Compound & Symmetry & Theory & Result \\
\hline
K4HgNp3O12 & Im-3m & DFT-r2SCAN & conduction-band effective mass 0.86 m0 \\
CuTeSCl & P21/c & r2SCAN+rVV10 & average Bader volume of Cu 14.4 Å³; average Bader volume of Te 28.8 Å³; average Bader volume of S 26.0 Å³; average Bader volume of Cl 26.5 Å³ \\